First-principles data

PBEsol predicts that indium-site gallium (Ga_{In}) in monoclinic InSeS in P21/c (1 in 8) has a substitution energy of -0.07 eV.

AM05 predicts that tetragonal NiAl2O4 in I41/amd has a density of states within about 0.4 eV of the Fermi level of 0.445 states/eV per atom, a spin polarisation near the Fermi level of -99.84 % and a largest spin moment on one atom of 1.595 μB.

HSE06 gives a neutral calcium-on-tin antisite (Ca_{Sn}) (8-fold site) in tetragonal CaMg4Sn3 in P4/mmm (32-atom cell) a density of states within about 0.4 eV of the Fermi level of 0.277 states/eV per atom.

vdW-DF-cx predicts that a neutral copper interstitial defect (Cu_{i}) in rhombohedral Y3RuO6 in R-3 (40-atom cell) has a calculated widest gap near the Fermi level of 1.463 eV and a calculated gap between filled and empty levels of 0.000 eV.